Calculated properties

glassy InGaZnO₄, O atom (bonded to 1 In and 2 Ga; 3.44 Å from the defect) at an O vacancy holding one H (charge -1; as H on metal; the missing O was bonded to 1 In, 2 Ga and 1 Zn; nearest metals Zn at 1.8 Å, Ga at 2.2 Å, Ga at 2.4 Å, In at 2.5 Å and Ga at 2.9 Å) / HSE06 on r2SCAN geometries (remark: such values missed their lab check; a learned potential made the glass; it may ionize in a larger cell; metals trap two of the electrons, and in HSE06 such forms are almost never as stable as charge +1; includes a lasting rearrangement of the glass) / ¹⁷O NMR quadrupolar coupling parameter C_Q: 3.44 MHz